Calculated properties

PdIr6Sn4 (P3m1), on the lattice of PdNi6Sn4 by DFT (PBEsol) -> theoretical electronic band gap 0.00 eV
orthorhombic Ni2Ru2WNb (Imm2) by hybrid DFT (HSE06) -> theoretical electronic band gap 0.00 eV
monoclinic Fe2MoCrAs4 (Pm) by HISS -> theoretical electronic band gap 0.00 eV
triclinic Hg4Se3S (P-1) by HSE12 -> theoretical electronic band gap 2.22 eV